First-principles data

At the r2SCAN+D3(BJ) level, the bismuth scandium selenide BiSc₃Se₆ in Pm, No. 6 shows a hole effective mass (harmonic mean over directions) of 0.974 mₑ. According to r2SCAN, the indium lead sulfide In₄PbS₃ in I4/mmm, No. 139 has a mean density of states in a window of roughly ±0.2 eV centred on EF of 0.258 states/eV per atom. At the r2SCAN level, W₂RuNi intermetallic in I4/mmm, No. 139 (cell parameters taken from W₂RuPt) shows a ⟨ρλ⟩ (orientational average) of 9.533 10⁻¹⁶ Ω m², an in-plane ρλ product of 8.784 10⁻¹⁶ Ω m² and a bulk resistivity × MFP, c direction of 11.49 10⁻¹⁶ Ω m². At the HSE06 level, the titanium vanadium nitride TiV₂N in P4/nmm, No. 129 shows a mean density of states in a window of roughly ±0.2 eV centred on EF of 0.522 states/eV per atom. According to r2SCAN, Pb₂CaBiBr₂Cl in P4/mmm, No. 123 has a crystallographic density Dx of 5.783 g/cm^3, an avg. NN distance rNN of 3.116 Å, a lattice parameter along the a axis of 6.231 Å, a lattice parameter c of 6.350 Å and a ⟨d⟩ from the Bi site to its 6 NNs of 3.135 Å. At the PBEsol level, the erbium iron silicide ErFe₂Si₂ in I4/mmm, No. 139 (+2% biaxial strain in (001), no Poisson relaxation) shows a DOS spin polarization near EF of -73.86 %, a largest atomic spin magnetic moment of 2.623 Bohr magnetons, a strain energy per atom of -8.393 meV/atom and a mean in-plane stress σ∥ (positive = tensile) of 6.019 GPa. At the LAK level, Ca₂ScIO₆ in R3, No. 146 shows a hole effective mass (harmonic mean over directions) of 0.974 mₑ. At the optB88-vdW level, Ta2MoRh in P4/mmm shows a mean density of states in a window of roughly ±0.2 eV centred on EF of 0.697 states/eV per atom and an avg. Fermi velocity vF of 4.229 10⁵ m/s.